First-principles data

crystal & symmetry & system & theory & remark & formation energy [eV] \\
\hline
InSb2O4Br & P4/mmm & neutral O vacancy, 32-atom cell, from the pure elements & r2SCAN+rVV10 & - & 4.49 \\
Mg$_4$Rh$_2$Ag$_3$ & P-3m1 & neutral antisite magnesium on the rhodium sublattice, 36-atom simulation cell, with respect to the elemental phases & DFT-PBEsol & - & 0.97 \\
PtPdSi & Pnma & neutral Pd vacancy, 24-atom cell, from the pure elements & r2SCAN+SOC & doubtful: it includes the strain energy of another functional's geometry & 1.34 \\
Zr3Nb2Sn3 & P63/mcm & neutral Sn vacancy, 32-atom cell, from the pure elements & TM & doubtful: it includes the strain energy of another functional's geometry & 4.43 \\
copper indium sulfide & R3m & neutral sulfur vacancy (next to 1 Cu and 3 In), 28-atom simulation cell, with respect to the elemental phases & DFT-r2SCAN & - & 2.24 \\
h-lithium manganese borate & - & neutral oxygen vacancy (site 1 of 3), 36-atom simulation cell, with respect to the elemental phases & DFT-r2SCAN & not the ground state & 6.09 \\
Ti$_2$Ni$_3$Cu & P-3m1 & neutral antisite nickel on the titanium sublattice, 36-atom simulation cell, with respect to the elemental phases & DFT-PBEsol & doubtful: a reported test of magnetic order or of stability may not show what is said of it & 0.06 \\
In4Ga2P5As & Pm & neutral P vacancy (site 5 of 5), 24-atom cell, from the pure elements & DFT-HSE06 & doubtful: it includes the strain energy of another functional's geometry & 2.70 \\
YIrZn$_4$ & F-43m & neutral antisite yttrium on the zinc sublattice, 24-atom simulation cell, with respect to the elemental phases & r2SCAN+rVV10 & - & 3.60 \\
CoPt$_4$Ni$_3$Si$_8$ & Pm & neutral antisite cobalt on the platinum sublattice (site 4 of 4), 32-atom simulation cell, with respect to the elemental phases & vdW-DF2 & doubtful: it includes the strain energy of another functional's geometry & -0.60 \\
In$_2$Ga$_4$AlSb$_7$ & Imm2 & neutral interstitial hydrogen, 28-atom simulation cell, with respect to the elemental phases & DFT-r2SCAN & - & 1.53 \\
In5P2Sb3 & Cm & neutral P vacancy (site 2 of 2), 40-atom cell, from the pure elements & DFT-HSE06 & doubtful: it includes the strain energy of another functional's geometry & 2.38 \\
Ti$_6$PdBi & Pm-3 & neutral palladium vacancy, 32-atom simulation cell, with respect to the elemental phases & DFT-PBEsol & - & 4.60 \\
YInSe$_2$ & R-3m & neutral selenium vacancy, 28-atom simulation cell, with respect to the elemental phases & DFT-PBEsol & - & 3.59 \\
NbPd$_6$Zn & P4/mmm & neutral palladium vacancy (next to 2 Nb, 8 Pd and 2 Zn), 32-atom simulation cell, with respect to the elemental phases & DFT-PBEsol & - & 2.04 \\
PbBi$_3$Fe$_3$TiO$_{12}$ & P1 & neutral oxygen vacancy (site 6 of 12), 40-atom simulation cell, with respect to the elemental phases & DFT-r2SCAN & not the ground state & 3.44 \\
Ru3PtPd2Si3 & Pm & neutral Ru vacancy (next to 3 Pd, 2 Pt, 3 Ru and 5 Si), 36-atom cell, from the pure elements & DFT-PBEsol & - & 0.66 \\
Mo$_2$VSe$_6$ & Cm & neutral selenium vacancy (site 5 of 6), 27-atom simulation cell, with respect to the elemental phases & r2SCAN+rVV10 & - & 2.57 \\
PtPd$_8$ & I4/mmm & neutral interstitial oxygen, 27-atom host supercell, Pd-rich regime & DFT-r2SCAN & - & 1.00 \\
Sc$_3$HfAl$_8$ & Cm & neutral aluminum vacancy (site 4 of 4), 36-atom simulation cell, with respect to the elemental phases & DFT-PBEsol & - & 2.03 \\
HfTiN & P3m1 & neutral titanium self-interstitial, 27-atom simulation cell, with respect to the elemental phases & r2SCAN+SOC & doubtful: it includes the strain energy of another functional's geometry & 3.85 \\
In4P3Sb & Pmm2 & neutral Sb vacancy, 32-atom cell, from the pure elements & PET-OMat-S (machine-learned potential) & - & 1.43 \\
In3GaSb4 & Pmm2 & neutral Sb interstitial, 32-atom cell, from the pure elements & MS-PBEl & doubtful: it includes the strain energy of another functional's geometry & 2.67 \\
BiIn2Sb3Te9 & P1 & neutral F interstitial, 30-atom cell, from the pure elements & r2SCAN+D3(BJ) & - & -2.34 \\
La$_5$Sn$_3$Br & P6$_3$/mcm & neutral bromine vacancy, 36-atom simulation cell, with respect to the elemental phases & DFT-r2SCAN & - & 3.69 \\
Rb2P3 & Fmmm & neutral F interstitial, 30-atom cell, P-rich & SCAN+rVV10 & doubtful: it includes the strain energy of another functional's geometry & -3.34 \\
TiBiSe$_2$ & P-6m2 & neutral antisite titanium on the bismuth sublattice, 36-atom simulation cell, with respect to the elemental phases & SevenNet-l3i5 (machine-learned potential) & - & -0.21 \\
Mo3Re2S7Te3 & Cm & neutral S-on-Re antisite (site 1 of 2), 30-atom cell, from the pure elements & DFT-HSE06 & doubtful: it includes the strain energy of another functional's geometry & 3.13 \\
HfZr$_2$Cu & P4/mmm & neutral zirconium self-interstitial, 32-atom simulation cell, with respect to the elemental phases & SevenNet-l3i5 (machine-learned potential) & - & 3.08 \\
LaZnSi & I4$_1$md & neutral silicon vacancy, 30-atom simulation cell, with respect to the elemental phases & PET-OMat-S (machine-learned potential) & - & 2.19 \\
ScZr2InN & P4/mmm & neutral Zr vacancy, 30-atom cell, from the pure elements & vdW-DF-cx & doubtful: it includes the strain energy of another functional's geometry & 1.89 \\
NbSi$_7$C$_8$ & P-4m2 & neutral niobium vacancy, 64-atom simulation cell, with respect to the elemental phases & optB88-vdW & doubtful: it includes the strain energy of another functional's geometry & 2.11 \\